At the r²SCAN level, HfTi3O8 (space group P21) shows a magnetic moment of 0.00 μB/atom.
According to r²SCAN+rVV10, BaCaO2 (space group Pnma) has a magnetic moment of 0.00 μB/atom.
According to r²SCAN, KPd3GeSi (space group P-6m2) has a magnetic moment of 0.00 μB/atom.
At the r²SCAN level, Al7C3N3 (space group P63mc) shows a magnetic moment of 0.00 μB/atom.
According to r²SCAN, Ni4Ga3Al (space group Im-3m) has a magnetic moment of 0.00 μB/atom.
At the r²SCAN level, Na3CaCuMo3O12 (space group Ia-3) shows a magnetic moment of 0.00 μB/atom.
At the r²SCAN level, Ba6Mg19Al4 (space group F-43m) (remark: the magnetic order is undecided) shows a magnetic moment of 0.03 μB/atom.
At the r²SCAN+rVV10 level, HgBrCl (space group Pnma) shows a magnetic moment of 0.00 μB/atom.
At the r²SCAN level, ilmenite-type zinc metagermanate shows a magnetic moment of 0.00 μB/atom.
According to r²SCAN, RbCu3S2 (space group P-3m1) has a magnetic moment of 0.00 μB/atom.
According to r²SCAN+rVV10, CuHgZnAlTe4 (space group Pc) has a magnetic moment of 0.00 μB/atom.
At the vdW-DF-cx level, germanium disulfide (space group P-3c1) shows a magnetic moment of 0.00 μB/atom.
At the r²SCAN level, YBiSc2(BO3)4 (space group P1) shows a magnetic moment of 0.00 μB/atom.
At the r²SCAN+rVV10 level, Li2CdGeS4 (space group Pmn21) shows a magnetic moment of 0.00 μB/atom.
According to r²SCAN+U+rVV10, titanyl nitrate (space group Fdd2) has a magnetic moment of 0.00 μB/atom.
At the r²SCAN+rVV10 level, KZr6AlSi9Te2 (space group P-4m2) shows a magnetic moment of 0.00 μB/atom.